Within r²SCAN+rVV10 with HSE06 band edges, the V_Mg defect in Be2MgTe3 [Cc] (remark: further charges may be stable) is found to have a number of unpaired electrons (q = -1) of 1 and a number of unpaired electrons (q = -2) of 0.00.

Within r²SCAN, the H_i-Ge_Si associate in diamond cubic silicon [Fd-3m] is found to have an E_bind (positive means attraction) for (Ge_Si-H_i)¹⁺ from Ge_Si⁰ + H_i¹⁺ of 0.00 eV and an E_bind (positive means attraction) for (Ge_Si-H_i)¹⁻ from Ge_Si⁰ + H_i¹⁻ of 0.13 eV.

Within r²SCAN+rVV10 with HSE06 band edges, the V_Bi defect in rhombohedral bismuth(III) telluride (in the growth that favours it most) is found to have a formation energy (charge +3, Fermi level at VBM) of 0.97 eV, a formation energy (charge +2, Fermi level at VBM) of 1.11 eV, a formation energy (charge +1, Fermi level at VBM) of 0.87 eV, a formation energy (charge -1, Fermi level at VBM) of 1.90 eV and a formation energy (charge -3, Fermi level at VBM) of 2.07 eV.

The Mg_i defect in MgCu2O4 [I4_1/a] (in equilibrium with the phases into which the crystal would decompose) was studied in r²SCAN with HSE06 band edges (remark: further charges may be stable), where its formation energy (charge +2, Fermi level at VBM) equals 0.73 eV.